Computed values

Within r2SCAN+rVV10, an individual F atom on the (111) surface of Pt (remark: the program warned about an electronic state) is found to have a d(ad–Pt), shortest, most stable site of 1.95 Å, a perpendicular height over the clean surface's highest atom, in the most favorable site of 2.02 Å, a QTAIM (Bader) charge at the minimum-energy site of -0.56 e and a magnitude of the adatom's Hirshfeld magnetic moment (spin only) at the lowest-energy site of 0.00 μ_B. Within HSE06 ΔSCF on r2SCAN geometries, an O atom (neighbours Zn at 1.98 Å (which has 4 O), In at 2.16 Å (6 O), In at 2.19 Å (6 O), In at 2.30 Å (6 O)) in amorphous In-Zn oxide (In:Zn = 2:1) (defect-free, quenched sample 6) (remark: not checked against measurements; a learned potential made the glass) is found to have an O 1s core-level shift (CLS) from the mean O binding energy in the pristine film of -0.07 eV. A Zn atom (bonded to 4 O at 1.94 to 1.97 Å) in gallium zinc oxide (amorphous, 1 Ga per 5 Zn) (pristine, quenched model 7) was studied in DFT (r2SCAN) (remark: such values missed their lab check; a learned potential made the glass), where its ⁶⁷Zn NQCC (C_Q) equals -9.4 MHz and its electric-field-gradient (EFG) asymmetry η equals 0.69. Within HSE06 on r2SCAN geometries, a Zn atom (bonded to 4 O at 1.96 to 2.07 Å) in amorphous InGaZnO_x (In/Ga/Zn molar ratio 2/1/3) (pristine, quenched model 3) (remark: such values missed their lab check; a learned potential made the glass) is found to have a ⁶⁷Zn NQCC (C_Q) of 18.9 MHz.